First-principles data

Task: estimate the a mean-field microkinetic model on r2SCAN+rVV10//rev-vdW-DF2 (worse than guessing on published processes) result for thermal atomic layer deposition of ruthenium on Ru(0001) with (ethylbenzene)(1,3-butadiene)ruthenium (EBBDRu) as the precursor and N2O as the co-reactant (doses: 10 Pa for 2 s then 100 Pa for 10 s, with 5 s purges, PhEt: ethylbenzene) (remark: this model missed its lab check; the precursor already loosens a ligand as it lands; the model has no sink for the precursor's carbon, so any that stays limits growth; self-limited growth).
Answer: net growth per cycle of ruthenium at a deposition temperature of 400 °C 2.3 atoms/nm²